{"compound": "gas-phase dissociation EtNH2 → C2H5 + NH2", "system": "parent molecule: ethylamine", "method": "ωB97M-V//ωB97X-D3(BJ)", "remark": "not checked against measurements", "bond dissociation energy at 0 K [eV]": 3.59}
{"compound": "gas-phase dissociation GeMe3(O2CH) → GeMe3 + O2CH", "method": "ωB97M-V//ωB97X-D3(BJ)", "remark": "not checked against measurements", "bond dissociation energy at 0 K [eV]": 4.61}
{"compound": "MoOClI → MoOI + Cl (gas phase)", "method": "B2GP-PLYP-D3(BJ)//ωB97X-D3(BJ)", "remark": "not checked against measurements", "bond dissociation energy at 0 K [eV]": 4.51}
{"compound": "gas-phase dissociation Mg(EtCp) → Mg + EtCp", "method": "CCSD(T)//ωB97X-D3(BJ)", "remark": "not checked against measurements", "bond dissociation energy at 0 K [eV]": 1.91}
{"compound": "gas-phase dissociation HfEtCl → HfEt + Cl", "method": "CCSD(T)//ωB97X-D3(BJ)", "remark": "not checked against measurements; the spin-orbit correction may lower a closed shell slightly too much", "bond dissociation energy at 0 K [eV]": 5.30}
{"compound": "gas-phase dissociation AsHMe2 → AsHMe + CH3", "method": "r2SCAN-D4//ωB97X-D3(BJ)", "remark": "not checked against measurements", "bond dissociation energy at 0 K [eV]": 2.48}
{"compound": "the gas-phase dissociation TaHF → TaH + F", "method": "B2GP-PLYP-D3(BJ)//ωB97X-D3(BJ)", "remark": "not checked against measurements; includes a large, rough spin-orbit shift; a ground state's spin is unsure", "bond dissociation energy at 0 K [eV]": 6.34}
{"compound": "the gas-phase dissociation GeCpCl3 → GeCl3 + Cp", "method": "ωB97M-V//ωB97X-D3(BJ)", "remark": "not checked against measurements", "bond dissociation energy at 0 K [eV]": 2.54}
{"compound": "the gas-phase dissociation GeCl2I2 → GeClI2 + Cl", "method": "ωB97M-V//ωB97X-D3(BJ)", "remark": "not checked against measurements", "bond dissociation energy at 0 K [eV]": 3.58}
{"compound": "gas-phase dissociation Mo(allyl)(CO) → Mo(allyl) + CO", "method": "B2GP-PLYP-D3(BJ)//ωB97X-D3(BJ)", "remark": "not checked against measurements; a ground state's spin is unsure; spin-contaminated", "bond dissociation energy at 0 K [eV]": 1.78}
{"compound": "gas-phase dissociation TaMeCl → TaCl + CH3", "method": "B2GP-PLYP-D3(BJ)//ωB97X-D3(BJ)", "remark": "not checked against measurements; includes a large, rough spin-orbit shift; a ground state's spin is unsure; spin-contaminated", "bond dissociation energy at 0 K [eV]": 3.01}
{"compound": "gas-phase dissociation MoO(Me-amd)2 → MoO(Me-amd) + Me-amd", "system": "Me-amd: N,N'-dimethylacetamidinato", "method": "ωB97M-V//ωB97X-D3(BJ)", "remark": "not checked against measurements", "bond dissociation energy at 0 K [eV]": 4.69}